With harmonic transition-state theory on RPBE//rev-vdW-DF2, we obtain for the surface reaction Mo(OH)(ads) + H(ads) → Mo(ads) + H2O(ads) on Mo(110) (remark: the saddle is only one stage's, and another may be higher; DFT didn't follow the whole path) a lg(kf/s⁻¹) at 200 °C, site-normalised, unit coverages of -0.9, a lg(kf/s⁻¹) at 300 °C, site-normalised, unit coverages of 1.7, a lg(kf/s⁻¹) at 400 °C, site-normalised, unit coverages of 3.5 and a log10 of the site-normalized backward rate constant in s⁻¹ at unit coverages, 300 °C of 9.4.
Calculations on the surface reaction RuO(OH)* + H* ⟶ RuO* + H2O* on the Ru(10-15) slab with harmonic transition-state theory on optB88-vdW//rev-vdW-DF2 (remark: the same calculation in rev-vdW-DF2 missed its lab check on barriers) yield a lg(kf/s⁻¹) at 200 °C, site-normalised, unit coverages of -1.8, a lg(kf/s⁻¹) at 300 °C, site-normalised, unit coverages of 0.9, a lg(kf/s⁻¹) at 400 °C, site-normalised, unit coverages of 2.8 and a log10 of the site-normalized backward rate constant in s⁻¹ at unit coverages, 300 °C of 4.2.
With harmonic transition-state theory on RPBE//rev-vdW-DF2, we obtain for the reaction RhO(chd)* → Rh(chd)* + O* on Rh(211) (chd: 1,3-cyclohexadiene) a log10 kf(200 °C) in s⁻¹ of 10.7, a log10 kf(300 °C) in s⁻¹ of 11.0, a log10 kf(400 °C) in s⁻¹ of 11.3 and a log10 of the site-normalized backward rate constant in s⁻¹ at unit coverages, 300 °C of 6.9.